Simulation summary

According to r2SCAN ΔSCF on r2SCAN+rVV10 geometries, a surface Ga atom (bonded to 5 O; 1.4 Å below the adsorbate-free surface's top heavy atom) beside intact adsorbed Si2Cl6 on am-InGaZnO4 with a surface OH concentration of 6.9 per nm² (coverage 0.86 per nm²) (remark: its lab check passed, but had no case like this; one small patch, and a learned potential made the glass; the surface is metastable, as it has a lower form; at best metastable, as a reacted form is lower; a bond of the surface opens) has a Ga 2p3/2 CLS relative to the substrate component of -0.19 eV, a Ga 2p3/2 CLS in the initial-state approximation, relative to the substrate peak of -0.61 eV and a final-state term of ΔE_B(Ga 2p3/2) relative to the substrate peak of 0.42 eV.